First-principles data

* CaRh2Sn (space group Fm-3m): PBE total magnetic moment per atom 0.0 μ_B/atom
* CdS2 (space group Pnnm), temperature: 300, grain: 50: Boltzmann equation in PET-MAD, on a structure that the potential relaxed and DFT didn't coherence (tunnelling) conductivity normalised to total κ_L at 300 K (BTE, MLIP force constants) 4 %, 4-phonon scattering normalised by total scattering for heat-transporting modes at 300 K (phonon Boltzmann equation, MLFF) 11 %, thermal-conductivity-weighted median phonon mean free path at 300 K from the BTE with a machine-learning interatomic potential 24.4 nm, mean LTC in 50 nm grains at 300 K from Boltzmann transport calculations using a machine-learned force field 1.82 W/(m·K)
* Tl3BO3 (space group P63/m): r2SCAN+rVV10 lowest optical phonon frequency at Γ 21 cm⁻¹, top of the phonon spectrum at Γ with the LO–TO correction applied 1241 cm⁻¹
* Ti3PtN (space group P4/mbm): r2SCAN+rVV10 majority-minus-minority spin polarisation of the current 0.0 %, rms Fermi velocity 3.13 10⁵ m/s, min. plasma freq. over all directions 2.79 eV, resistivity–MFP product 17.7 10⁻¹⁶ Ω m², ρλ along the best axis 14.9 10⁻¹⁶ Ω m², highest ρλ among the transport axes 19.5 10⁻¹⁶ Ω m²